compound & symmetry & case & functional & work function [eV] \\
\hline
La3NTeSe(010) surface & P21/m & 8.4 Å slab & HSE06 hybrid DFT & 2.8 \\
Hf2TiTe6 & C2/m & two-dimensional crystal, 2-layer stack & optPBE-vdW & 5.0 \\
Rh5Cu(110) surface & P4/mmm & 3.8 Å slab & DFT (PBEsol) & 5.3 \\
GeSbTe3 & - & P_Sb in a sheet, substituted fraction x = 1/8 & vdW-DF-cx & 5.0 \\
CoPd2(001) surface & Immm & 16.2 Å slab & BLYP & 4.2 \\
MgSc2Se(11-20) surface & R-3m & 7.2 Å slab & vdW-DF2 & 3.6 \\
ZrAgAl & - & (100) film, about 11 Å thick & HSE06 hybrid DFT & 3.7 \\
La4Pd2Sn5(110) surface & C2/m & 12.9 Å slab & vdW-DF-C09 & 3.6 \\